Computed values

Formula; Space group; Theory; Remark; net magnetic moment μ [μB per atom]
rhombohedral In5Se2S4; R-3m; r2SCAN meta-GGA; -; 0.00
K6NpB48; Pm-3m; r2SCAN meta-GGA; the magnetic order is undecided; 0.06